First-principles data

With DFT (r2SCAN), we obtain for the (10-10) surface of rhombohedral ordered W<sub>1.5</sub>Mo<sub>1.5</sub>Al (R32, No. 155) (6.0 Å thick) a surface energy γ of 3.16 J m-2.

Calculations on monoclinic Pd<sub>2</sub>Sb (Cc, No. 9) with DFT (LDA) yield a DOS within ~0.4 eV of E<sub>F</sub> of 0.314 states/eV per atom.

With DFT (r2SCAN), we obtain for Y substituting for V in rutile VO2 (P42/mnm) (1 in 8) a DOS within ~0.4 eV of E<sub>F</sub> of 0.355 states/eV per atom, a spin polarization around the Fermi energy of 99.16 %, a net μ<sub>spin</sub> per cell of 6 μ_B and a max. atomic spin moment m<sub>s</sub> of 0.940 μ_B.

Calculations on Pb incorporated on the Sn sublattice (site 5 of 5) in monoclinic CGe<sub>8</sub>Sn<sub>5</sub> (Cm, No. 8) (on 1 of 15 sublattice sites) with DFT (r2SCAN) yield a cell length a of 7.192 Å, a length of lattice vector b of 4.153 Å, a c-axis length of 23.92 Å, an avg. dopant–NN distance (4 neighbors) of 2.663 Å and a relative change in volume per atom of 0.481 %.

Calculations on tetragonal Au<sub>4</sub>RuSc<sub>5</sub> (P4/mmm, No. 123) with LAK yield a DOS within ~0.4 eV of E<sub>F</sub> of 0.596 states/eV per atom.

With mTASK, we obtain for Mg incorporated on the In sublattice in damiaoite (In<sub>2</sub>Pt) (on 1 of 16 sublattice sites) a DOS within ~0.4 eV of E<sub>F</sub> of 0.363 states/eV per atom.

Calculations on the (11-20) surface of BaPdZnAl (R3m) (6.5 Å film) with hybrid DFT (HSE06) yield an E<sub>vac</sub> − E<sub>F</sub> of 2.34 eV.

With DFT (r2SCAN), we obtain for the (1 0 1) surface of tetragonal Ge<sub>2</sub>Ti<sub>2</sub>W (P4/mbm, No. 127) (12.3 Å thick) a DOS within ~0.2 eV of E<sub>F</sub> of 0.553 states/eV per atom.

With PET-OMat-S+D3(BJ) (machine-learned potential), we obtain for monoclinic ordered Al<sub>0.5</sub>Ga<sub>0.5</sub>GeSe (P2/m, No. 10) a ΔE<sub>f</sub> of -0.41 eV atom⁻¹.

With hybrid DFT (HSE06), we obtain for orthorhombic Ag<sub>2</sub>CaGeS<sub>4</sub> (I222, No. 23) a CBM effective mass of 0.26 m_0.

With DFT (PBEsol), we obtain for Si substituting for Cu (site 1 of 2) in Cu3SbS4 (Pmn21) (1 in 12) an energy of substitution of -0.45 eV.

Calculations on a neutral Pd-on-Y antisite in tetragonal BCPdY (P4/nmm, No. 129) (32 atoms per supercell, pure elements as reference) with hybrid DFT (HSE06) (remark: doubtful: it includes the strain energy of another functional's geometry) yield a formation energy of 4.95 eV.

Calculations on a film, in (001) orientation, of Al<sub>2</sub>Cr (thickness of about 12 Å, with substitution of the outermost Al by Mg) with DFT (r2SCAN) yield a DOS within ~0.2 eV of E<sub>F</sub> of 0.464 states/eV per atom, a spin polarization around the Fermi energy of -4.76 % and a max. atomic spin moment m<sub>s</sub> of 3.546 μ_B.

Calculations on orthorhombic AuSiY (Cmc2<sub>1</sub>, No. 36) with SCAN+rVV10 yield a DOS within ~0.4 eV of E<sub>F</sub> of 0.407 states/eV per atom.

With hybrid DFT (HSE06), we obtain for the (1 0 0) surface of tetragonal Al<sub>3</sub>CuRu<sub>2</sub> (P4/nmm, No. 129) (10.6 Å thick) an E<sub>vac</sub> − E<sub>F</sub> of 4.91 eV.

With PET-MAD-S 1.6 (machine-learned potential), we obtain for monoclinic Pt<sub>5</sub>Rh<sub>2</sub> (C2/m, No. 12) an average volume per atom of 14.9 Å³ per atom.

With DFT (r2SCAN), we obtain for Pb substituting for Sb in Sr2Sb (I4/mmm) (1 in 10) (remark: doubtful: the cells may be in different spin or electronic states, so their differences needn't come from the stated change) a cell length a of 5.038 Å, a c-axis length of 17.91 Å, an avg. dopant–NN distance (9 neighbors) of 3.522 Å and a relative change in volume per atom of 0.098 %.

With DFT (PBEsol), we obtain for Au5In2 (C2/c) a minimum optical phonon frequency ω<sub>min</sub> at the Γ point (imaginary modes negative) of 35.20 cm^-1.

Calculations on monoclinic As<sub>5</sub>GaIn<sub>5</sub>P (Cm, No. 8) with DFT (PBEsol) yield an average volume per atom of 26.8 Å³ per atom.

With DFT (PBEsol), we obtain for Ni substituting for Pd in Pd2Cu2Sn (C2/m) (1 in 12) an energy of substitution of 0.58 eV.

With DFT (r2SCAN), we obtain for tetragonal Al<sub>3</sub>BaGa<sub>4</sub> (P4/mmm, No. 123) a DOS within ~0.4 eV of E<sub>F</sub> of 0.262 states/eV per atom.

With optB88-vdW, we obtain for the (1 0 0) surface of tetragonal As<sub>5</sub>HfLa<sub>4</sub> (I4, No. 79) (18.8 Å thick) (remark: doubtful) a DOS within ~0.2 eV of E<sub>F</sub> of 0.307 states/eV per atom.

Calculations on hexagonal ordered Mg<sub>2</sub>IrGe<sub>0.5</sub>Si<sub>0.5</sub> (P-6m2, No. 187) with MS-B86bl yield a DOS within ~0.4 eV of E<sub>F</sub> of 0.273 states/eV per atom.

Calculations on the (010) surface of BaAg2Te2 (Pnma) (4.6 Å film) with mBEEF yield a valence band maximum below the vacuum level of 4.83 eV.

With r2SCAN+SOC, we obtain for the (110) surface of V4WRu (P4/mmm) (8.4 Å film) an E<sub>vac</sub> − E<sub>F</sub> of 4.76 eV.

Calculations on Pb3Sn3S2Se4 (P-3m1) with PET-OMAD-S (machine-learned potential) yield a G<sub>VRH</sub> of 23.23 GPa, a Young's modulus (Voigt–Reuss–Hill average) of 60.70 GPa, a C<sub>11</sub> of 83.45 GPa, a C<sub>12</sub> of 29.14 GPa, a C<sub>13</sub> of 45.00 GPa and a C<sub>33</sub> of 66.07 GPa.

Calculations on Li2InGaTe4 (I-4) with GW (G0W0@r2SCAN) yield a calculated widest gap in the density of states around E<sub>F</sub> of 2.773 eV and a calculated highest occupied to lowest unoccupied eigenvalue gap of 2.773 eV.

With rVV10, we obtain for orthorhombic Mo<sub>3</sub>Te<sub>8</sub>Ti (Pmm2, No. 25) a DOS within ~0.4 eV of E<sub>F</sub> of 0.475 states/eV per atom.

With DFT (PBEsol), we obtain for the (0 1 0) surface of monoclinic NNbTa (P2<sub>1</sub>/m, No. 11) (9.3 Å thick) a surface energy γ of 2.99 J m-2.

Calculations on monoclinic HLaS<sub>2</sub> (P2<sub>1</sub>/m, No. 11) with GAM yield a ΔE<sub>f</sub> of -1.27 eV atom⁻¹.

Calculations on a neutral Ba-on-La antisite (site 1 of 2) in tetragonal BaLa<sub>5</sub>S<sub>8</sub> (I-4, No. 82) (calculated in a cell of 28 atoms) with HISS yield a DOS within ~0.4 eV of E<sub>F</sub> of 0.410 states/eV per atom.

With SCAN0, we obtain for a neutral vacancy on the La sublattice in rhombohedral La<sub>2</sub>O<sub>6</sub>PtZn (R-3, No. 148) (calculated in a cell of 30 atoms) (remark: doubtful: the moment doesn't fit the electron count, so bands are partly filled on this k-mesh) a calculated widest gap in the density of states around E<sub>F</sub> of 2.194 eV, a calculated highest occupied to lowest unoccupied eigenvalue gap of 0.000 eV, a net μ<sub>spin</sub> per cell of 1.5 μ_B and a max. atomic spin moment m<sub>s</sub> of 0.594 μ_B.